DFT results

the RPA on parting layers (on PBEsol's orbitals, with r2SCAN+rVV10's spacing and relaxation) predicts that rhombohedral YOBr (space group R$\bar{3}$m) has a RPA exfoliation energy of 8.2 meV/Å².